DFT results

Formula	Space group	Case	Method	Remark	Result
GaInSSe	P-6m2, No. 187	6 GPa	PBE+D3(BJ)	-	lowest optical phonon frequency at Γ (imaginary shown as negative) 33.61 1/cm
Al<sub>2</sub>CNZr<sub>4</sub>	P-3m1, No. 164	-	DFT-PBEsol	-	mass per unit volume 5.578 g cm⁻³; mean nearest-neighbor separation 2.444 Å; lattice constant a 3.264 Å; lattice parameter c 14.35 Å; mean bond length between the Zr site and its 3 nearest neighbours 2.262 Å
Ge<sub>3</sub>SiSn<sub>4</sub>	Cm, No. 8	(001) plane strained biaxially by +3%	DFT-PBEsol	-	average DOS within approximately ±0.2 eV of the Fermi level 0.129 states/eV per atom; strain energy 14.18 meV/atom; avg. in-plane stress (+ = tension) 2.683 GPa
titanium molybdenum silicide (TiMoSi<sub>4</sub>)	Amm2, No. 38	under uniaxial strain of +1.6% in the [100] direction, other dimensions fixed	DFT-PBEsol	-	average DOS within approximately ±0.2 eV of the Fermi level 0.657 states/eV per atom; strain energy 2.541 meV/atom; uniaxial tensile stress (negative in compression) 3.690 GPa
mercuric telluride (HgTe)	P3<sub>2</sub>21, No. 154	-	DFT-PBE	-	lowest optical phonon frequency at Γ (imaginary shown as negative) 15.21 1/cm
yttrium nickel carbide (YNiC<sub>2</sub>)	Amm2, No. 38	at the lattice parameters of LaNiC<sub>2</sub>	DFT-PBEsol	-	mean nearest-neighbor separation 1.857 Å; mean bond length between the Y site and its 14 nearest neighbours 2.906 Å
intermetallic RhNiCu	P3m1, No. 156	at the lattice parameters of CoNiCu	vdW-DF2	-	average DOS within approximately ±0.2 eV of the Fermi level 1.133 states/eV per atom; mean Fermi speed 3.062 10⁵ m/s; degree of spin polarisation around E<sub>F</sub> -31.95 %; largest atomic spin magnetic moment 0.595 μ_B
Au2MnBa	P4/mmm	-1% biaxial strain in the (110) plane	DFT-PBE	-	average DOS within approximately ±0.2 eV of the Fermi level 0.638 states/eV per atom; mean Fermi speed 5.021 10⁵ m/s; degree of spin polarisation around E<sub>F</sub> -43.32 %; largest atomic spin magnetic moment 4.181 μ_B
tin ruthenium arsenide (SnRuAs<sub>2</sub>)	R3m, No. 160	-	r²SCAN+rVV10	-	computed band gap 0.00 eV
InGa2As3	P3m1	+1.6% biaxial strain in the (10-10) plane	PET-MAD-S 1.6+D3(BJ) (machine-learned potential)	-	strain energy 4.852 meV/atom; avg. in-plane stress (+ = tension) 1.939 GPa
BiLaO<sub>6</sub>ScTi	R3, No. 146	-	BLYP	doubtful: it includes the strain energy of another functional's geometry	E<sub>f</sub> -2.86 eV/atom
S<sub>3</sub>SeSnTi	P3m1, No. 156	(0001) plane strained biaxially by -4.5%	PET-OMat-S+D3(BJ) (machine-learned potential)	-	V/N 20.1 Å^3/atom